| Compound | Symmetry | Theory | Theoretical bandgap [eV] |
|---|---|---|---|
| MgNa2PuTe4 | P2/m | HSE06 | 0.25 |
| Ag3RuBr8 | C222 | HSE06 | 0.00 |
| IrLa8PtRh2 | P2/m | r2SCAN | 0.00 |
| C12H10ClIN2 | P-1 | HSE06 | 2.52 |
| C13H14BN3O | P1 | HSE06 | 5.71 |
| Ti5Fe4Ag | P4/mmm | r2SCAN | 0.00 |
| Lu4MnS7 | Cm | HSE06 | 1.83 |
| As3NaPd4 | Imm2 | HSE06 | 0.00 |